DFT results

| Compound | Case | Method | Remark | Result |
|---|---|---|---|---|
| (001)-oriented monoclinic HfO₂ on amorphous SiO₂ | O atom (bonded to 1 H at 0.98 Å and 3 Hf at 2.13 to 2.55 Å; bonded to the added H; 3.1 Å into the monoclinic HfO2 from the interface) at an O vacancy with added 2 H (charge +4; 1.6 Å into the monoclinic HfO2 from the interface) in a stack | HSE06 ΔSCF | atoms' shifts narrowly missed their lab check; one small model of the interface; the passivant doesn't stay bonded at the defect | core-level O 1s binding-energy shift (relative to the mean line inside the monoclinic HfO2 without the defect) 3.58 eV |
| cubic diamond (C) | Cl_C, global-minimum configuration found for each charge state | DD-r2SCAN | the spin is unsure | lowest principal value of the elastic dipole (positive if it expands the crystal) (charge 0) 30.0 eV; middle principal value of the elastic dipole (positive if it expands the crystal) (charge 0) 31.0 eV; highest principal value of the elastic dipole (positive if it expands the crystal) (charge 0) 44.6 eV |
| one K atom on substrate-free monolayer 1H-WSe₂ with a W-centred vacancy including three of its first-shell Se atoms (cut from the top face) | - | rev-vdW-DF2 on r2SCAN+rVV10 geometries | not checked against measurements | barrier to pass through the sheet from where it lands (from above) 2.39 eV; barrier to pass through the sheet from where it lands (from below) 2.36 eV |
| HNEt2 adsorbed on α-quartz SiO2(0001) with 9.7 geminal silanols per nm² | coverage 0.70 per nm², intact | rev-vdW-DF2//r2SCAN+rVV10 | the same calculation in r2SCAN+rVV10 missed its lab check; at best metastable, as a reacted form is lower in r2SCAN+rVV10 | adsorption energy (negative if bound) -0.77 eV |